YHfSb in P4/nmm, (100)-oriented surface, film 8.5 angstroms in thickness by r2SCAN → electronic density of states near the Fermi level (within about 0.2 eV) 1.024 states/eV per atom
InP, slab model of the (100) surface, approx. thickness 14 Å, N instead of the outermost P by LDA → calculated direct band gap 0.222 eV
Sr5As3 in P63/mcm, silicon substitutional on arsenic (Si_{As}), on 1 of 12 sublattice sites by BEEF-vdW → electronic density of states near the Fermi level (within about 0.4 eV) 0.257 states/eV per atom
CaVAs2O8 in C2/m, (100)-oriented surface, film 12.0 angstroms in thickness by MACE-MPA-0 (machine-learned potential) → γ_surf 0.90 J/m2
Hf4Co7Ge6 in Im-3m, lanthanum substitutional on hafnium (La_{Hf}), on 1 of 8 sublattice sites by optB88-vdW → electronic density of states near the Fermi level (within about 0.4 eV) 0.517 states/eV per atom
LiBaBi in P4/nmm, (100)-oriented surface, film 7.5 angstroms in thickness by HSE06 → calculated energy band gap 1.16 eV
ScCuB in Cmcm by HSE06 (remark: doubtful: it includes the strain energy of another functional's geometry) → heat of formation -0.52 eV per atom
D019 Fe3Ga in P63/mmc, Mn substituting for Fe, 1 in 18 by PBEsol → electronic density of states near the Fermi level (within about 0.4 eV) 0.842 states/eV per atom, spin polarization near the Fermi level 4.11 %, total spin moment per cell 35.9 Bohr magnetons, largest on-site spin moment 2.133 Bohr magnetons
RbAu3Si in R3m by SevenNet-0 (machine-learned potential) → C11 82.91 GPa, C12 56.83 GPa, C13 40.03 GPa, C33 58.75 GPa, C44 -2.30 GPa
Ti3ZnN in Pm-3m by HSEsol → electronic density of states near the Fermi level (within about 0.4 eV) 0.480 states/eV per atom
La8Si5As in I-4 by TASK → electronic density of states near the Fermi level (within about 0.4 eV) 0.590 states/eV per atom
Y2Ni2Ga in Immm by PBEsol+DMFT → long-time d-shell moment in the paramagnet (maximum over sites) 0.050 Bohr magnetons, largest instantaneous d-shell magnetic moment 1.010 Bohr magnetons, effective mass enhancement 1.157
Mg2Hg3S4Se in I-4m2 by HSE06 → calculated energy band gap 1.40 eV
TiNbPd14 in Cmmm by N12 → heat of formation -0.33 eV per atom
CdHg2SeTe2 in Cmc21, (010)-oriented surface, film 11.7 angstroms in thickness by HSE12s → calculated direct band gap 1.343 eV
Ba2Sr3In5Sn in P-6m2, neutral tin on the indium site (Sn_{In}) (10-fold site), 33-atom supercell by r²SCAN+SOC → electronic density of states near the Fermi level (within about 0.4 eV) 0.361 states/eV per atom
B2 YIn in Pm-3m, neutral C interstitial, 32-atom cell, Y-rich by r2SCAN → formation energy E_f 0.27 eV
In2Si2O7 in C2/m, Ag substituting for In, 1 in 6 by HSEsol → calculated largest gap near EF 2.267 eV, calculated energy gap between occupied and unoccupied states 1.826 eV, total spin moment per cell 2 Bohr magnetons, largest on-site spin moment 0.873 Bohr magnetons
SnSi5 in P3m1, neutral silicon on the tin site (Si_{Sn}) (site 1 of 2), 36-atom supercell by r2SCAN → average outward displacement of the defect's nearest neighbors -0.183 Å, maximum change in position of a host atom 0.232 Å
RbK2PtO4 in I-4m2 by WC → electronic density of states near the Fermi level (within about 0.2 eV) 1.530 states/eV per atom
Sc5In2GaN8 in Cm, neutral In-on-Sc antisite (site 3 of 5), 32-atom cell, from the pure elements by HSE06 (remark: doubtful: it includes the strain energy of another functional's geometry) → formation energy E_f 4.87 eV
BaBiBO4 in P-1, neutral boron monovacancy (V_{B}), pure-element reservoirs, 28-atom supercell by SevenNet-0 (machine-learned potential) → formation energy E_f 8.87 eV
Hf2CoN2 in Fmmm by PBEsol → calculated energy band gap 0.00 eV
Nb3WCN3 in P3m1 by PBEsol → average volume per atom 10.6 Å^3/atom